First-principles data

## Ca5Zr3F22 in P21212
r2SCAN meta-GGA results
formation enthalpy: -4.2 eV per atom

## 1T-LiTiS2 in P-3m1
r2SCAN meta-GGA results
density ρ: 3.04 g/cc

## HfVAl5Si in Pmm2
DFT (PBE) results
ωp,min over all directions: 1.75 eV
max. eigenvalue of the ωp tensor: 2.19 eV
root mean square Fermi velocity: 2.77 10⁵ m/s
ρλ: 38.2 10⁻¹⁶ Ω m²
product of bulk resistivity and mean free path along the most favourable axis: 30.6 10⁻¹⁶ Ω m²
ρλ along the worst axis: 49.8 10⁻¹⁶ Ω m²

## PtCu4Zn2 in Immm
r2SCAN meta-GGA results
hyperbolic window width ΔE: 0.00 eV
C* value in CIELAB colour space: 8
L*: 85
CIELAB a*: 1
color coordinate b*: 8
lowest of the three principal plasma energies: 7.17 eV

## Li2ThAs2 in P-3m1
HSE06+D3, of the electrons alone, at long wavelengths results
birefringence: 0.482
index of refraction: 3.187

## LiLa2SbO6 in R-3
DFT (PBEsol) results
high-frequency relative permittivity: 4.66
min ω_opt(Γ): -40 cm-1
highest zone-centre vibrational frequency including the LO shift: 674 cm-1

## SrNiO3 in P63mc
r2SCAN+U results
net spin moment: 0.0 μ_B/atom

## Li2CaIn in Fm-3m
r2SCAN+rVV10, for the best-conducting or the mean polarisation results
remark: above a zero of ε1 at 1.21 eV that is too damped to count
lowest plasmon energy for the most conductive or the average polarisation: 10.90 eV

## La6PbSn in Fm-3m
r2SCAN meta-GGA results
formation enthalpy: -0.5 eV per atom

## TiNbPS in P3m1
r2SCAN meta-GGA results
cell volume per atom: 15 Å³/atom

## PaRu2Ga in P4/mmm
r2SCAN meta-GGA results
formation enthalpy: -0.3 eV per atom

## L12 Fe3Ni in Pm-3m
r2SCAN meta-GGA results
density ρ: 8.06 g/cc
energy relative to the most stable decomposition products: 85 meV per atom
cohesive energy per atom: 4.64 eV per atom
DOS at EF: 0.97 per eV per atom

## W2B2Se5S in P3m1
HSE06 hybrid DFT results
calculated smallest direct gap: 2.19 eV

## CsBiMo2O8 in P-3m1
G0W0@r2SCAN results
calculated smallest vertical QP gap minus fundamental QP gap (G₀W₀ without e–h interaction): 0.06 eV

## Tl2Ag2SiSe4 in Ibam
r2SCAN meta-GGA results
net spin moment: 0.0 μ_B/atom

## TaPtAl in F-43m
HSE06 hybrid DFT results
calculated band gap: 1.2 eV